TASK predicts that interstitial H near the Si(001)/SiO$_{2}$ interface (0.5 Å into the Si from interface 1, bonded to 1 O at charge +1, bonded to 1 Si at charge -1) (remark: one site in one model; its depth differs with its charge; the same calculation in HSE06 missed its lab check) has an effective correlation energy U for defect charge q = 0 of 0.37 eV.
HISS gives carbon at an interstitial site near the interface of nitrided SiO$_{2}$ with the polar basal faces of 4H-SiC (5.4 Å into the 4H-SiC from interface 2, the C face, (000-1), of 4H-SiC against nitrided SiO2, bonded to 1 C + 2 Si at charge +2, bonded to 4 Si at charge -2) (remark: one site in one model; the same calculation in HSE06 missed its lab check) an effective correlation energy U for defect charge q = +1 of 0.78 eV and an effective correlation energy U for defect charge q = 0 of 1.51 eV.